MnFe8Ni3 (Pmmm) was studied in OFR2, where its density of states N(E) averaged over approximately EF ± 0.4 eV equals 0.872 states/eV per atom, its spin polarisation near the Fermi level equals -50.18 % and its highest spin moment of any atom equals 3.328 μ_B. Within MS2, W₅Mo₇ (No. 10) (+2% biaxial strain in the (001) plane) is found to have a density of states N(E) averaged over approximately EF ± 0.4 eV of 0.539 states/eV per atom.